Computed values

B3LYP predicts that AlO3Sc perovskite in Pnma, orthorhombic (+2.4% biaxial strain in the (001) plane) has a computed minimum direct energy gap of 6.758 eV.
DFT (PBE) gives RuNiAl2 in P4/mmm (-3% biaxial strain in the (001) plane) a N(E) within ~0.2 eV of EF of 0.365 states/eV per atom, a mean Fermi velocity ⟨vF⟩ of 5.293 10⁵ m/s, an energy difference ΔE with respect to the unstrained lattice of 24.18 meV/atom and an average in-plane stress (tensile positive) of -10.26 GPa.